With r2SCAN+rVV10//rev-vdW-DF2, we obtain for the reaction Ru(cymene)(chd)* + O* → Ru(cyclo[CH2CHCHCHCHCH])(cymene)* + OH* on Ru(10-11) (chd: 1,3-cyclohexadiene, cymene: p-cymene) (remark: this method puts whole depositions too far uphill) a reaction energy E_rxn, non-interacting separate adsorbates of -3.26 eV. With RPBE//rev-vdW-DF2, we obtain for the reaction SiH2OC(CH3)(CHC(CH3)(O))* → acac* + SiH2* on Mo(111) (acac: acetylacetonate) (remark: not checked against measurements) a reaction energy E_rxn, non-interacting separate adsorbates of -0.46 eV.